{"compound": "Gd₆IrAu₂", "space_group": "P6̄2m", "method": "r2SCAN", "max. atomic moment [μ_B]": 7.48, "saturation magnetic polarisation Js [T]": 2.38, "absolute DOS spin polarization at EF [%]": 45, "ferromagnetic stabilization energy relative to the lowest competing magnetic order [meV per magnetic atom]": 22}
{"compound": "MgFeO₂(OH)₂", "space_group": "P1", "method": "r2SCAN+rVV10", "max. atomic moment [μ_B]": 2.91, "saturation magnetic polarisation Js [T]": 0.00, "ferromagnetic stabilization energy relative to the lowest competing magnetic order [meV per magnetic atom]": -86.1}
{"compound": "MnFeCl2F4", "space_group": "P-421m", "method": "r2SCAN+U", "max. atomic moment [μ_B]": 3.99, "saturation magnetic polarisation Js [T]": 0.00, "ferromagnetic stabilization energy relative to the lowest competing magnetic order [meV per magnetic atom]": -57.9}
{"compound": "CsMn3CdAs3", "space_group": "P2221", "method": "r2SCAN", "max. atomic moment [μ_B]": 4.15, "saturation magnetic polarisation Js [T]": 0.00, "ferromagnetic stabilization energy relative to the lowest competing magnetic order [meV per magnetic atom]": -320}
{"compound": "Y₂NiFeO₆", "space_group": "P2₁/c", "method": "r2SCAN+U", "max. atomic moment [μ_B]": 3.72, "saturation magnetic polarisation Js [T]": 0.64, "absolute DOS spin polarization at EF [%]": 100}
{"compound": "Gd₂PdAu", "space_group": "Fm3̄m", "method": "PBE", "max. atomic moment [μ_B]": 6.99, "saturation magnetic polarisation Js [T]": 0.00, "absolute DOS spin polarization at EF [%]": 0.0, "ferromagnetic stabilization energy relative to the lowest competing magnetic order [meV per magnetic atom]": -6}
{"compound": "ZnMn₃O₄", "space_group": "P4̄3m", "method": "r2SCAN+U", "max. atomic moment [μ_B]": 4.02, "saturation magnetic polarisation Js [T]": 0.00, "ferromagnetic stabilization energy relative to the lowest competing magnetic order [meV per magnetic atom]": -131}
{"compound": "GdInF6", "space_group": "P21/m", "method": "r2SCAN", "max. atomic moment [μ_B]": 6.85, "saturation magnetic polarisation Js [T]": 0.84, "ferromagnetic stabilization energy relative to the lowest competing magnetic order [meV per magnetic atom]": 0.0}
{"compound": "LiCoS2", "space_group": "I-42d", "method": "r2SCAN", "max. atomic moment [μ_B]": 2.13, "saturation magnetic polarisation Js [T]": 0.02, "absolute DOS spin polarization at EF [%]": 0.0, "ferromagnetic stabilization energy relative to the lowest competing magnetic order [meV per magnetic atom]": -148}
{"compound": "NaTl₂MoF₆", "space_group": "Fm3̄m", "method": "r2SCAN", "max. atomic moment [μ_B]": 1.70, "saturation magnetic polarisation Js [T]": 0.22, "ferromagnetic stabilization energy relative to the lowest competing magnetic order [meV per magnetic atom]": 0.0}
{"compound": "Cr3GeC", "space_group": "Cmcm", "method": "PBE", "max. atomic moment [μ_B]": 1.09, "saturation magnetic polarisation Js [T]": 0.00, "absolute DOS spin polarization at EF [%]": 0.0}
{"compound": "KMn₂CuP₂", "space_group": "P4/nmm", "method": "r2SCAN", "max. atomic moment [μ_B]": 3.78, "saturation magnetic polarisation Js [T]": 0.00, "ferromagnetic stabilization energy relative to the lowest competing magnetic order [meV per magnetic atom]": -467}